First-principles data

1. SnPt2O6 [C2/m], sheet, 1 layer: DFT-PBEsol (remark: doubtful) CBM effective mass 1.46 m_e